Simulation summary

Formula  Space group  System  Method  Remark  ∫(ρ↑ − ρ↓) dV over the atom's Voronoi cell [electrons]
4H-carborundum  P63mc, hexagonal  defect pair of C on the Si site and a vanadium dopant on a Si site, 4H polytype, charge -1, spin 1, on the quasi-cubic site of Si and the quasi-cubic site of Si, about C1 symmetry, nucleus: Si with 4 C at 1.85 to 1.91 Å, 3.06 Å from the atom with the most spin  DD-PBE0 on HSE06 geometries  -  0.009
monoclinic hafnium(IV) oxide  -  defect pair of a Ba dopant on a Hf site and a S dopant on an O site, charge +1, spin 1/2, on the O site with 3 Hf at a mean 2.08 Å, about C1 symmetry, nucleus: Hf with 7 O at 2.09 to 2.27 Å and 1 S at 2.54 Å, 2.54 Å from the atom with the most spin  PBEsol on HSE06 geometries  this charge is never the stable one  0.001